| Formula | Theory | Result |
|---|---|---|
| MoIr in contact with diamond (110) | r2SCAN | energy per unit interface area 4.28 J/m2 |
| P-3m1 Ta2C(0001) on I41md TaAs(101) | r2SCAN+rVV10 | W_sep 4.29 J/m2; shortest film–substrate distance 2.45 Å; contact potential Vc 0.40 eV |